Computed values

## low-density amorphous structure of InGaZnO4 at 5.24 grams per cubic centimetre, O atom (bonded to 1 In, 1 Ga and 1 Zn; 3.56 Å from the defect) at an O vacancy (charge +2; the missing O was bonded to 1 In and 3 Zn; nearest metals In at 2.2 Å, Zn at 2.3 Å, Zn at 2.4 Å, Zn at 2.5 Å and Ga at 3.6 Å)
LAK on r2SCAN geometries results
remark: such values missed their lab check; a learned potential made the glass; includes a lasting rearrangement of the glass
quadrupole coupling C_Q of ¹⁷O: 4.32 MHz